Calculated properties

PET-OMat-S (machine-learned potential) gives Ga2Al6N4SbAs3 (Cm, #8) (remark: doubtful: the cell and its end members may not have kept one structure) an energy of mixing from GaAl3N2Sb2 and GaAl3N2As2 in the Cmm2 structure of 37.55 meV/atom.